We ran DFT-PBEsol on CuZnO2 (P3m1) (at 10 GPa) and found that its density of electronic states g(E) within roughly 0.4 eV on either side of the Fermi level is 0.557 states/eV per atom. We ran GFN1-xTB (tight binding) on TaNbW2Se8 (Pmm2) and found that its density of electronic states g(E) within roughly 0.4 eV on either side of the Fermi level is 0.471 states/eV per atom.